Formula; System; Functional; Remark; Shortest Hf-W bond length between adsorbate and surface [Å]; Shortest N-W bond length between adsorbate and surface [Å]; Largest change in Hf–N bond distance upon adsorption [Å]; Largest change in C–N bond distance upon adsorption [Å]; Largest change in C–H bond distance upon adsorption [Å]
Hf(NMe2)4 adsorbed on bare tetragonal W2N(001), of the β-Mo2N type; coverage 0.68 per nm², intact; r²SCAN+rVV10; the surface is metastable, as it has a lower form; 3.61; 2.20; 0.197; 0.025; 0.022